According to r2SCAN+rVV10, the (110) surface of chalcopyrite AgInSe2 [I-42d] has a specific surface energy of 0.5 J/m2. At the r2SCAN meta-GGA level, the orthorhombic C2 Ni1 Ti4(131) surface [No. 63] (ISPIN = 1) shows a specific surface energy of 2.3 J/m2. At the r2SCAN+rVV10 level, the orthorhombic Ge4 Sr3 Zn4(017) surface [No. 71] shows a specific surface energy of 0.9 J/m2. At the r2SCAN meta-GGA level, the orthorhombic Al5 Ba1 Ni2(121) surface [No. 71] (ISPIN = 1) shows a specific surface energy of 1.3 J/m2. According to r2SCAN meta-GGA, the monoclinic Co2 Fe8 Ga1(001) surface [No. 12] has a specific surface energy of 2.3 J/m2. According to r2SCAN meta-GGA, the orthorhombic Hf3 O1 Zr6(110) surface [No. 36] has a specific surface energy of 1.9 J/m2. According to r2SCAN meta-GGA, the tetragonal Ge1 Ni5 Si1(112) surface [No. 123] (ISPIN = 1) has a specific surface energy of 1.9 J/m2. At the r2SCAN meta-GGA level, the orthorhombic As1 Nd1 Te1(210) surface [No. 62] shows a specific surface energy of 0.7 J/m2. According to r2SCAN meta-GGA, the (11-1) surface of Tl6Te3S [C2/m] has a specific surface energy of 0.2 J/m2. At the r2SCAN meta-GGA level, the rhombohedral Ce2 Ni1 Rh3(01-12) surface [No. 166] shows a specific surface energy of 1.4 J/m2. At the r2SCAN meta-GGA level, the cubic Co3 Ga1 N1(100) surface [No. 221] shows a specific surface energy of 1.5 J/m2. According to r2SCAN+rVV10, the tetragonal La2 Sc1 Si2(001) surface [No. 127] has a specific surface energy of 1.5 J/m2.